Simulation summary

When tetragonal HfRh2Ga [No. 139] is calculated with vdW-DF-C09, the density of states within about 0.4 eV of the Fermi level is 0.570 states/eV per atom.
We ran r²SCAN on tetragonal BaYAu2 [No. 123] and found that its formation energy is -0.82 eV per atom.
We ran PET-OMAD-S (machine-learned potential) on infinite-layer SrCuO2 ((001) biaxial strain, ε = +1.6%) and found that its lowest optical phonon at the zone centre (negative if imaginary) is 141.4 cm⁻¹.
We ran PET-OMAD-S+D3(BJ) (machine-learned potential) on rhombohedral BiInSe3 [No. 160] and found that its formation energy is -0.43 eV per atom.
When cubic InTe [No. 225] ((111) biaxial strain, ε = +2.4%) is calculated with TM, the density of states within about 0.2 eV of the Fermi level is 0.477 states/eV per atom, the mean Fermi velocity is 9.397 10⁵ m/s and the mean in-plane stress, positive in tension is 1.048 GPa.
When rhombohedral ordered Sn0.1Ge0.3Si0.6 [No. 160] ((0001) biaxial strain, ε = -1.2%) is calculated with r2SCAN+SOC, the volume is 21.8 Å³ per atom.
We ran PBEsol on MgIn2SiO6 [R-3] and found that its calculated smallest direct gap is 2.191 eV.
We ran r²SCAN on YPtGe [P63mc] (remark: doubtful) and found that its bulk modulus is 112 GPa.